Calculated properties

| Formula | Symmetry | Method | Y 4d partial density of states at the Fermi level per eV per Y atom | Cu 3d partial density of states at the Fermi level per eV per Cu atom | Sn 5s partial density of states at the Fermi level per eV per Sn atom | Sn 5p partial density of states at the Fermi level per eV per Sn atom |
|---|---|---|---|---|---|---|
| YCu₉Sn₂ | P4/mbm, tetragonal | r2SCAN | 0.47 | 0.065 | 0.025 | 0.27 |